Computed values

[ωB97M-V//r2SCAN+rVV10] F2 on an AlN(0001) slab with NH2 on three out of four top Al atoms and NH3 on the others, coverage 1.00 per nm², reacted: split into HF (with H from the surface, unbound) and F (on Al), 1 F-F bond opened (remark: not checked against measurements; the slab has an unscreened polarization field): reactive adsorption energy from the gas (negative if exothermic) = -5.41 eV
[DFT (PBEsol)] lanthanum-doped wurtzite GaN (16.7% of cation sites), (0001) film at -1% biaxial strain, one quasi-random Ga40La8N48 cell (remark: not checked against measurements): electromechanical coupling kt² = 1.8 %
[r2SCAN ΔSCF on r2SCAN+rVV10 geometries] bare Ir(111), surface Ir atom (bonded to 9 Ir, and to Cl of the adsorbate; 0.1 Å above the adsorbate-free surface's top heavy atom; one of 2 alike) beside intact adsorbed AlCl3, coverage 0.98 per nm² (remark: its lab check passed, but had no case like this): core-level Ir 4f7/2 binding energy (from the Fermi level, calibrated to one measured line) = 60.58 eV, core-level Ir 4f7/2 binding-energy shift (relative to the substrate's own line) = -0.23 eV, initial-state part of the Ir 4f7/2 shift (relative to the substrate's own line) = -0.26 eV, final-state (screening) part of the Ir 4f7/2 shift (relative to the substrate's own line) = 0.03 eV
[B2GP-PLYP-D3(BJ)//ωB97X-D3(BJ)] dissociative attachment (e + OsI → Os⁻ + I, gas phase) (remark: not checked against measurements): thermochemical threshold energy at 0 K = 1.52 eV
[DFT (PBEsol)] polar orthorhombic (Pca21) ZrO2 with Sc on 3.12% of the cation sites and F on 1.56% of the anion sites, stress-free, one quasi-random Zr31ScO63F cell, single domain, axis 1 the long one and 3 along the polarization as counted from fluorite (remark: not checked against measurements): elastic constant C44 = 81 GPa, elastic constant C55 = 84 GPa, elastic constant C66 = 119 GPa
[harmonic transition-state theory on rev-vdW-DF2] reaction AlH(Cp)* → AlH* + (Cp)* on Al-terminated Al3Ta(110) (remark: this method missed its lab check on barriers; the saddle has no imaginary mode on a rigid slab): log10 of the forward rate constant in s⁻¹ (200 °C) = 5.2, log10 of the forward rate constant in s⁻¹ (300 °C) = 6.6, log10 of the forward rate constant in s⁻¹ (400 °C) = 7.5, log10 of the backward rate constant in s⁻¹ (300 °C, per site at unit coverages) = 11.0
[r2SCAN meta-GGA] an O vacancy holding one H in amorphous In-Ga-Zn oxide (In:Ga:Zn = 10:1:1) (remark: a learned potential made the glass; not checked against measurements): standard deviation over sites of the reaction energy per H of filling the vacancy from H2 gas (charge 0 when empty and +1 when filled, Fermi level at the conduction band minimum) = 0.30 eV, standard deviation over sites of the reaction energy per H of filling the vacancy from H2 gas (charge +2 when empty and +1 when filled, Fermi level at the conduction band minimum) = 0.35 eV
[r2SCAN+rVV10] nickel (111) surface, bare before adsorption, with 6.4 × 10¹⁴ Cl atoms/cm² adsorbed, 0.62 nm² cell: number of broken back bonds in the cell = 0.0